formula  space group  functional  effective mass of electrons [mₑ]
C11H14BrNO3  P21  r²SCAN+rVV10  14.00
triclinic Cl₈Ge₂KSc  P1̄  r²SCAN+rVV10  2.80
trigonal CCl₂GdSc  P3m1  r²SCAN+rVV10  0.53
monoclinic Fe₂MnO₁₂P₃  Pm  r²SCAN+U  3.70
rhombohedral GeSb₂Se₄  R3m  r²SCAN+rVV10  0.41
orthorhombic K₂MgTe₂  Ibam  r²SCAN+rVV10  0.26
monoclinic Sr₂BiCmO₆  P2₁/c  r2SCAN  0.52
orthorhombic C₂H₆Se₂  Fdd2  r²SCAN+rVV10  0.55
NaGaP2Se6  P-31c  r²SCAN+rVV10  0.28
monoclinic CsMgS₃Sb  P2₁/m  r²SCAN+rVV10  0.56
rhombohedral Na₈O₆Pb  R3̄  r2SCAN  0.39
monoclinic CoNiP₂S₆  C2  r²SCAN+rVV10  17.00